First-principles data

Formula	Space group	Case	Functional	Remark	Result
Ba₂InSiZn₂	P-6m2, No. 187	-	MACE-MPA-0 (machine-learned potential)	-	lowest Γ-point phonon frequency excluding acoustic modes (imaginary reported as negative) 48.36 1/cm
CsRb3Tl2Ag2Te4	Pm	-	hybrid DFT (HSE06)	-	cell volume per atom 39.9 Å³ per atom
SrPbHf2O6	Imm2	-	DFT (PBEsol)	-	polycrystalline transverse sound velocity 2.976 km/s; elastic Debye temperature θD 413.6 K
Al₄CuIr	C2/m, No. 12	-	HISS	-	cell volume per atom 14.1 Å³ per atom
BaCaBeSb2	Cmc21	at 0.5 GPa	DFT (r2SCAN)	-	cell volume per atom 29.8 Å³ per atom
GeO₆Y₂Zn	R3, No. 146	-	DFT (LDA)	without LO-TO splitting	top zone-centre optical mode 681 1/cm
CoCuSnTi	F-43m, No. 216	-	hybrid DFT (HSE06)	-	calculated Eg^dir 1.323 eV
Ba₂Bi₂Ca₃O₂	P-4m2, No. 115	-	MACE-MPA-0 (machine-learned potential)	-	highest Gamma-point phonon wavenumber of the calculated cell 398.2 1/cm
thortveitite (Sc2Si2O7)	C2/m	+0.5% uniaxial strain along [001]	DFT (r2SCAN)	without LO-TO splitting	top zone-centre optical mode 1158 1/cm
Pd₆TaW	Cmmm, No. 65	-	WC	doubtful: it includes the strain energy of another functional's geometry	ΔHf -0.29 eV per atom
BaO₈TiV₂	P-3m1, No. 164	-	PET-OMat-S (machine-learned potential)	-	VRH shear modulus G 30.19 GPa; Hill Young's modulus EH 78.61 GPa; C11 136.0 GPa; C12 69.48 GPa; C13 34.10 GPa; C33 82.51 GPa
AlBa₂Rh₂	R-3m, No. 166	-	SevenNet-0 (machine-learned potential)	-	ΔHf -0.63 eV per atom